Simulation summary

Task: estimate the r2SCAN meta-GGA result for Sc₅NiGa₂ (Pbam).
Answer: ρλ product along the least favorable axis 51.0 ×10⁻¹⁶ Ω m²

Task: estimate the r2SCAN meta-GGA result for Ba₂Rh₂Ir₃B₄ (Fmmm).
Answer: ρλ product along the least favorable axis 30.5 ×10⁻¹⁶ Ω m²

Task: estimate the r2SCAN meta-GGA result for Mg₅Ga (Amm2).
Answer: ρλ product along the least favorable axis 13.3 ×10⁻¹⁶ Ω m²

Q: What does r2SCAN meta-GGA give for U₂Ru₃Be (R3̄m)?
A: The ρλ product along the least favorable axis is 18.6 ×10⁻¹⁶ Ω m² and the current spin polarization is 3 %.

Q: What does r2SCAN+rVV10 give for Sc₆GaTe₅ (C2/m)?
A: The ρλ product along the least favorable axis is 22.5 ×10⁻¹⁶ Ω m².

Task: estimate the r2SCAN meta-GGA result for WIr2Zn2 (Cmmm).
Answer: ρλ product along the least favorable axis 15.7 ×10⁻¹⁶ Ω m²

Task: estimate the r2SCAN meta-GGA result for MgRuIr2Ga4 (R-3m).
Answer: ρλ product along the least favorable axis 41.9 ×10⁻¹⁶ Ω m²

Q: What does r2SCAN meta-GGA give for Sr₂PtZn₃Ge₄ (P4̄m2)?
A: The ρλ product along the least favorable axis is 37.4 ×10⁻¹⁶ Ω m².

Q: What does r2SCAN+rVV10 give for Na2CeSnSe4 (P2/m)?
A: The ρλ product along the least favorable axis is 91.6 ×10⁻¹⁶ Ω m² and the current spin polarization is -27 %.

Q: What does r2SCAN meta-GGA give for Sc₂ZrP₂ (P4/mbm)?
A: The ρλ product along the least favorable axis is 28.3 ×10⁻¹⁶ Ω m².

Task: estimate the r2SCAN meta-GGA result for Sr2Ni4SbAs3 (P-4m2).
Answer: ρλ product along the least favorable axis 33.3 ×10⁻¹⁶ Ω m²

Q: What does r2SCAN+rVV10 give for YScIn₂Te₄ (P2/m)?
A: The ρλ product along the least favorable axis is 485 ×10⁻¹⁶ Ω m².

Q: What does r2SCAN meta-GGA give for YAg2Sn2 (P4/nmm)?
A: The ρλ product along the least favorable axis is 106 ×10⁻¹⁶ Ω m².

Q: What does r2SCAN meta-GGA give for SrPd2Sn3 (C2/m)?
A: The ρλ product along the least favorable axis is 35.8 ×10⁻¹⁶ Ω m².

Q: What does r2SCAN meta-GGA give for Ni₂PdZn₈ (Cmmm)?
A: The ρλ product along the least favorable axis is 10.5 ×10⁻¹⁶ Ω m².

Q: What does r2SCAN meta-GGA give for PtCuAu₁₄ (Amm2)?
A: The ρλ product along the least favorable axis is 13.3 ×10⁻¹⁶ Ω m².

Q: What does r2SCAN meta-GGA give for WCrCo₂ (P4/mmm)?
A: The ρλ product along the least favorable axis is 10.8 ×10⁻¹⁶ Ω m².

Q: What does r2SCAN meta-GGA give for Mg₂Ag₄Ga (P1)?
A: The ρλ product along the least favorable axis is 16.5 ×10⁻¹⁶ Ω m².

Task: estimate the r2SCAN meta-GGA result for Ca₃Mg₂Cu₇ (R3̄m).
Answer: ρλ product along the least favorable axis 15.6 ×10⁻¹⁶ Ω m²

Q: What does r2SCAN meta-GGA give for TiInBi (Ima2)?
A: The ρλ product along the least favorable axis is 28.0 ×10⁻¹⁶ Ω m².

Task: estimate the r2SCAN meta-GGA result for YCoIrGe₂ (I4̄m2).
Answer: ρλ product along the least favorable axis 23.0 ×10⁻¹⁶ Ω m²

Task: estimate the r2SCAN meta-GGA result for Hf₄NiPt₃ (Pm).
Answer: ρλ product along the least favorable axis 20.5 ×10⁻¹⁶ Ω m²

Q: What does r2SCAN meta-GGA give for Sc₈Co₂Al (C2/m)?
A: The ρλ product along the least favorable axis is 76.5 ×10⁻¹⁶ Ω m².

Task: estimate the r2SCAN meta-GGA result for Sc₄Pd₂CuAg (R3̄m).
Answer: ρλ product along the least favorable axis 9.61 ×10⁻¹⁶ Ω m²

Task: estimate the r2SCAN+rVV10 result for CaBi₂Sb (P4/mmm).
Answer: ρλ product along the least favorable axis 12.5 ×10⁻¹⁶ Ω m²

Q: What does r2SCAN meta-GGA give for Au₇Sn₂Ge₂ (C2/m)?
A: The ρλ product along the least favorable axis is 23.6 ×10⁻¹⁶ Ω m².

Q: What does r2SCAN meta-GGA give for V3Rh2 (I4/mmm)?
A: The ρλ product along the least favorable axis is 12.8 ×10⁻¹⁶ Ω m².

Task: estimate the r2SCAN meta-GGA result for NiCu₁₂Au₃ (P4/mmm).
Answer: ρλ product along the least favorable axis 12.6 ×10⁻¹⁶ Ω m²

Task: estimate the r2SCAN meta-GGA result for AgPb₂TeO₆ (R3).
Answer: ρλ product along the least favorable axis 787 ×10⁻¹⁶ Ω m² and current spin polarization -62 %

Q: What does r2SCAN meta-GGA give for Mg₈Ag₂In (Imm2)?
A: The ρλ product along the least favorable axis is 18.1 ×10⁻¹⁶ Ω m².

Task: estimate the r2SCAN meta-GGA result for YPdSn3 (Cmmm).
Answer: ρλ product along the least favorable axis 78.3 ×10⁻¹⁶ Ω m²

Task: estimate the r2SCAN meta-GGA result for MgMn3Ru3As4 (P-6m2).
Answer: ρλ product along the least favorable axis 45.4 ×10⁻¹⁶ Ω m² and current spin polarization 1 %